DFT results

PBEsol ΔSCF on r2SCAN+rVV10 geometries run on a-HfO₂ (6.7 OH/nm²), S atom (bonded to 2 O, and to O of the surface) of intact adsorbed SO2, coverage 0.84 per nm² (remark: its lab check passed, but had no case like this; one small patch, and a learned potential made the glass) finished: S 2p3/2 binding energy (referenced to the vacuum level of the adsorbate-free surface, calibrated to one measured line) = 170.96 eV